Simulation summary

originally bare β-Si<sub>3</sub>N<sub>4</sub>(10-10) where 2 N were replaced by 3 O at 3.0 per nm², recoil ejection of SiO3 from the surface, SiO<sub>3</sub> with its shared ligands kicked outward normal to the surface, its Si bonded to 1 surface N atoms and its O atoms making 3 bonds to surface Si, Si 1.04 Å under the uppermost atom, 1.32 nm², 0 K / PBEsol on r2SCAN geometries (remark: not checked against measurements) / frozen-atom removal energy (to take neutral SiO3 far away with every atom frozen) 17.71 eV
bare buckled-dimer Ge(100)-p(2×2) + O (0.8 nm⁻²), recoil ejection of GeO from the surface, kick along the outward normal to the group GeO as a whole with ligands that it shared with its neighbours, which has 2 Ge-Ge and 1 O-Ge bonds to the surface and whose Ge lies 0.07 Å below the highest atom, 1.28 nm² cell at 0 K / PBEsol on r2SCAN geometries (remark: the same calculation in r2SCAN missed its lab check on differences between elements' cohesive energies) / frozen-atom removal energy (to take neutral GeO far away with every atom frozen) 4.20 eV
fluorinated α-Al2O3(0001), with 15.3 bridging F per nm², then modified (O replaced by 2 F: 2.9 per nm²), recoil ejection of AlF from the surface, entire AlF fragment knocked perpendicularly away from the surface, initially held by 5 Al–F bonds with its Al atom 1.35 Å lower than the highest atom, lateral cell area 1.37 nm², 0 K / r²SCAN (remark: not checked against measurements) / frozen-atom removal energy (to take neutral AlF far away with every atom frozen) 13.89 eV
Si(100)-(2×1), with one H on each dimer atom, recoil ejection of SiH from the surface, kick 50° from the outward normal at a random open azimuth to the group SiH as a whole, which has 3 Si-Si bonds to the surface and whose Si lies 1.39 Å below the highest atom, 1.18 nm² cell at 0 K / HSE06 on r2SCAN geometries (remark: the same calculation in r2SCAN missed its lab check on differences between elements' cohesive energies) / frozen-atom removal energy (to take neutral SiH far away with every atom frozen) 7.18 eV
initially bare Cu(111), then modified (added Cl: 18.2 per nm²), recoil ejection of Cl from the surface, kick along the outward normal to the Cl atom, which has 2 Cl-Cu bonds to the surface and is outermost, 0.66 nm² cell at 0 K / RPBE on r2SCAN geometries (remark: the same calculation in r2SCAN missed its lab check on differences between elements' cohesive energies) / frozen-atom removal energy (to take neutral Cl far away with every atom frozen) 3.27 eV
reconstructed m-HfO<sub>2</sub>(001) with S_O substitutions at 0.9 nm⁻², introduced after reconstruction of the bare surface, recoil ejection of S from the surface, outward normal impulse on an outermost sulfur atom bound to the surface via 3 hafnium neighbors, 1.06 nm² simulation cell at 0 K / PBEsol on r2SCAN geometries (remark: not checked against measurements) / frozen-atom removal energy (to take neutral S far away with every atom frozen) 7.88 eV
H/Si<sub>0.5</sub>Ge<sub>0.5</sub>(100)-(2×1) (1 H per dimer atom) + HF (4.9 nm⁻²), recoil ejection of GeH2SiF3 from the surface, surface-normal impulse toward the vacuum on all of GeH<sub>2</sub>SiF<sub>3</sub>, linked to the slab by 1 Ge–Si bond, its Ge located 1.66 Å below the uppermost atom, 1.22 nm² cell at 0 K / RPBE on r2SCAN geometries (remark: not checked against measurements) / frozen-atom removal energy (to take neutral GeH2SiF3 far away with every atom frozen) 2.28 eV
monolayer of MoS2, then modified (S replaced by O: 0.7 per nm²), recoil ejection of MoO from the surface, kick along the outward normal to the group MoO as a whole with ligands that it shared with its neighbours, which has 5 Mo-S and 2 O-Mo bonds to the surface and whose Mo lies 1.63 Å below the highest atom, 1.40 nm² cell at 0 K / RPBE on r2SCAN geometries (remark: not checked against measurements) / frozen-atom removal energy (to take neutral MoO far away with every atom frozen) 13.90 eV
initially bare amorphous InGaZnO<sub>4</sub>, then with 3.4 HF per nm² added, recoil ejection of F from the surface, momentum imparted along the outward normal to F lying 0.90 Å below the uppermost atom and held to the surface by 1 F-In bond, 1.16 nm² surface cell at 0 K / RPBE on r2SCAN geometries (remark: not checked against measurements; a learned potential made the glass) / frozen-atom removal energy (to take neutral F far away with every atom frozen) 4.88 eV
reconstructed amorphous SiO<sub>2</sub> surface with free OH, with 2.8 HCl/nm² added, recoil ejection of H2O from the surface, H<sub>2</sub>O kicked as a whole along the outward surface normal, no covalent bonds to the surface, O 0.83 Å below the highest atom, 1.45 nm² cell, 0 K / RPBE on r2SCAN geometries (remark: not checked against measurements; a learned potential made the glass) / frozen-atom removal energy (to take neutral H2O far away with every atom frozen) 0.59 eV
Cl/Al(100) at a coverage of 6.3 atoms/nm², recoil ejection of AlCl from the surface, kick along the outward normal to the group fragment of 1 Al and 1 Cl as a whole with ligands that it shared with its neighbours, which has 7 Al-Al and 1 Cl-Al bonds to the surface and whose Al lies 5.03 Å below the highest atom, 1.27 nm² cell at 0 K / RPBE on r2SCAN geometries (remark: the same calculation in r2SCAN missed its lab check on differences between elements' cohesive energies) / frozen-atom removal energy (to take neutral fragment of 1 Al and 1 Cl far away with every atom frozen) 3.12 eV
F/Mo(110) at a coverage of 14.3 atoms/nm², recoil ejection of F from the surface, outward normal impulse on an outermost fluorine atom bound to the surface via 2 molybdenum neighbors, 0.84 nm² simulation cell at 0 K / RPBE on r2SCAN geometries (remark: the same calculation in r2SCAN missed its lab check on differences between elements' cohesive energies) / frozen-atom removal energy (to take neutral F far away with every atom frozen) 4.64 eV